formula  symmetry  case  method  remark  result
quartz (silicon(IV) oxide)  P3₂21, No. 154  F-Mg pair (FO–MgSi), charge 0, spin 1/2, about C1 symmetry, nucleus: O with 2 Si at 1.60 to 1.63 Å, 2.54 Å from the atom with the most spin  HSE  HSE06, which gave the structure, may spread the hole too far  a_iso(¹⁷O) -1.98 MHz; oxygen-17 anisotropic hyperfine constant b, defined by A∥ = a + 2b -9.04 MHz; ¹⁷O quadrupole coupling constant -5.12 MHz; asymmetry parameter η 0.32; spin-up minus spin-down electron count in the atom's Voronoi cell 0.047 electrons; PAW-sphere s spin population of the atom 0.001 electrons
monoclinic hafnium(IV) oxide  P2₁/c, No. 14  Sn-vacancy pair (SnHf–VO), charge +1, spin 1/2, on the O site with 3 Hf at a mean 2.08 Å, about C1 symmetry, nucleus: O with 3 Hf at 2.06 to 2.09 Å, 3.54 Å from the atom with the most spin  r2SCAN on HSE06 geometries  this charge is never the stable one; in a test radical the isotropic part was over 25% off the all-electron value  a_iso(¹⁷O) -8.88 MHz; oxygen-17 anisotropic hyperfine constant b, defined by A∥ = a + 2b -2.57 MHz
alpha-aluminum(III) oxide  -  Al-site vacancy (VAl), charge +2, spin 3/2, about C1 symmetry, nucleus: O with 3 Al at 1.85 to 1.95 Å, 3.06 Å from the atom with the most spin  PBEsol on HSE06 geometries  a lower, rearranged state exists; the state is in doubt  a_iso(¹⁷O) -8.22 MHz; oxygen-17 anisotropic hyperfine constant b, defined by A∥ = a + 2b -28.9 MHz; ¹⁷O quadrupole coupling constant -7.47 MHz; spin-up minus spin-down electron count in the atom's Voronoi cell 0.553 electrons